Computed values

*MoO₂Br → *MoO₂ + *Br over Mo(321) by r2SCAN+rVV10//rev-vdW-DF2 (remark: the same calculation in rev-vdW-DF2 missed its lab check) => intrinsic activation energy of the surface step, from the adsorbed reactant 0.01 eV
elementary step CHCHCH* + * → CHCHC* + H* on RuAl(100) with Al termination by RPBE//rev-vdW-DF2 (remark: not checked against measurements) => reaction energy with each species adsorbed separately 0.84 eV
isolated Mo adatom on Cu(100) whose top layer contains Si at a fraction of 1/4 by r2SCAN+rVV10 (remark: the adatom is metastable, as it's lower once it enters or rearranges the surface; functionals disagree on its spin; the added element's arrangement is assumed) => ΔE for adatom–surface atom exchange -0.957 eV
β-trisilicon tetranitride, N vacancy paired with a Mg atom occupying a Si lattice site, charge 0, spin 1/2, on the N site with 3 Si at a mean 1.73 Å, about Cs symmetry, nucleus: N with 3 Si at 1.69 to 1.76 Å, 1.69 Å from the atom with the most spin, mean of 2 alike by HSE06 (remark: this charge is never the stable one) => p contribution to the site's PAW-sphere spin magnetisation 0.018 electrons